First-principles data

r2SCAN gives the Ia-3 phase of In2O3 with tantalum incorporated at 3.12% of its indium sites (9.5×10²⁰ dopants per cm³) (uncharged dopants in a regular array, each next to 6 oxygen atoms, r2SCAN lattice as before doping, point symmetry 2 at the dopant, SOC ignored) (remark: the same calculation in HSE06 missed its lab check; another form is close in energy, and other methods may prefer it) a calculated Δ(EC − EV) on doping for the host-like band edges of 0.057 eV.

LAK on r2SCAN geometries gives the F-43m SiGe host with boron incorporated at 0.926% of the silicon lattice positions (2.2×10²⁰ cm⁻³) (atomically ordered alloy, neutral dopants on a regular lattice, r2SCAN cell of the dopant-free crystal, SOC off) (remark: the same calculation in HSE06 missed its lab check) a calculated Δ(EC − EV) on doping for the host-like band edges of -0.010 eV.